We ran r²SCAN+D3(BJ) on a sheet of monoclinic In₆Te₂Se₃S (Cm, No. 8) (1L) and found that its average nearest-neighbor distance ⟨dNN⟩ is 2.650 Å, its thickness between the outermost atoms is 5.818 Å, its lattice parameter a is 4.097 Å and its lattice constant b is 21.16 Å.